DFT results

VWRh4 in P2/m by PBEsol (remark: doubtful: it relaxed to a cell whose proportions differ from the given one's by over 8%) => atomic volume 13.8 Å^3/atom
CoPdNi3 in R3m, (11-20) facet, film thickness 3.8 Å by r2SCAN => surface energy σ 2.10 J/m2